Simulation summary

r2SCAN meta-GGA predicts that Al20Ti2Y (Fd-3m, no. 227) has a nearest neighbours (Ti–Al) of 2.58 Å, a nearest neighbours (Al–Al) of 2.70 Å and a nearest neighbours (Y–Al) of 3.15 Å. r2SCAN meta-GGA gives BiO9RhSe3 (P212121, no. 19) a nearest neighbours (Se–O) of 1.70 Å, a nearest neighbours (Rh–O) of 2.00 Å and a nearest neighbours (Bi–O) of 2.19 Å. r2SCAN+rVV10 predicts that C8H12O4 (P-1, no. 2) has a nearest neighbours (H–O) of 0.98 Å, a nearest neighbours (C–H) of 1.08 Å and a nearest neighbours (C–O) of 1.22 Å. r2SCAN meta-GGA predicts that Al7Ge4La2Ni (P-421m, no. 113) has a nearest neighbours (Ni–Al) of 2.46 Å, a nearest neighbours (Al–Ge) of 2.51 Å and a nearest neighbours (La–Ge) of 3.15 Å. r2SCAN meta-GGA gives Y2TiS5 (Pnma) a nearest neighbours (Ti–S) of 2.41 Å and a nearest neighbours (Y–S) of 2.79 Å. r2SCAN meta-GGA gives Sr3Mn2Sn7 (Cmmm) a nearest neighbours (Mn–Sn) of 2.68 Å and a nearest neighbours (Sr–Sn) of 3.39 Å. r2SCAN+rVV10 predicts that TlBr2F (C2/m) has a nearest neighbours (Tl–F) of 2.23 Å and a nearest neighbours (Tl–Br) of 2.72 Å. r2SCAN meta-GGA gives AgAuZn14 (Amm2) a nearest neighbours (Zn–Zn) of 2.64 Å, a nearest neighbours (Au–Zn) of 2.71 Å and a nearest neighbours (Ag–Zn) of 2.75 Å.